derived from G0W0 with the Bethe-Salpeter equation (from r2SCAN) gives MgPH2Br (space group P2221) a calculated mismatch between the optical gap and 4.4 eV of 0.31 eV.

derived from G0W0 with the Bethe-Salpeter equation (from r2SCAN) gives YScH2Br4 (space group Pm) a calculated mismatch between the optical gap and 4.4 eV of 0.26 eV.